1. Sr2C6P (P-6m2): r²SCAN+rVV10, for the best-conducting or the mean polarisation (remark: above a zero of ε1 at 1.94 eV that is too damped to count) energy of the lowest plasmon for the best-conducting or the mean polarisation 5.59 eV
2. Mg2Cu intermetallic (Pnma): r²SCAN+rVV10, for the best-conducting or the mean polarisation energy of the lowest plasmon for the best-conducting or the mean polarisation 11.83 eV
3. BaSrMg4 (P63mc): r²SCAN, for the best-conducting or the mean polarisation energy of the lowest plasmon for the best-conducting or the mean polarisation 9.14 eV
4. LuNi intermetallic (Pnma): r²SCAN, for the best-conducting or the mean polarisation energy of the lowest plasmon for the best-conducting or the mean polarisation 14.33 eV
5. CaMgAg intermetallic (Pnma): r²SCAN, for the best-conducting or the mean polarisation (remark: above a zero of ε1 at 4.93 eV that is too damped to count) energy of the lowest plasmon for the best-conducting or the mean polarisation 8.98 eV
6. Ba6Ge (P-31m): r²SCAN, for the best-conducting or the mean polarisation (remark: above a zero of ε1 at 0.82 eV that is too damped to count) energy of the lowest plasmon for the best-conducting or the mean polarisation 7.15 eV
7. 3R-NbSe2, wavelength: 633, thickness: 10: r²SCAN, for the best-conducting or the mean polarisation energy of the lowest plasmon for the best-conducting or the mean polarisation 0.94 eV, photon energy at which transitions between bands give an ε2 of 1 for the best-conducting or the mean polarisation 0.48 eV
8. thallium tantalum sulfide (TlTaS2) (P-6m2): r²SCAN, for the best-conducting or the mean polarisation energy of the lowest plasmon for the best-conducting or the mean polarisation 1.63 eV
9. Sr3MgPt2 intermetallic (P2_1/m): r²SCAN+rVV10, for the best-conducting or the mean polarisation (remark: above a zero of ε1 at 0.95 eV that is too damped to count) energy of the lowest plasmon for the best-conducting or the mean polarisation 7.20 eV
10. MgPtIn2 intermetallic (Fm-3m): r²SCAN, for the best-conducting or the mean polarisation energy of the lowest plasmon for the best-conducting or the mean polarisation 11.61 eV
11. hafnium telluride (Hf5Te4) (I4/m): r²SCAN, for the best-conducting or the mean polarisation (remark: above a zero of ε1 at 2.02 eV that is too damped to count) energy of the lowest plasmon for the best-conducting or the mean polarisation 18.92 eV
12. AcTe2 (P4/nmm), wavelength: 633, thickness: 10: r²SCAN, for the best-conducting or the mean polarisation energy of the lowest plasmon for the best-conducting or the mean polarisation 2.02 eV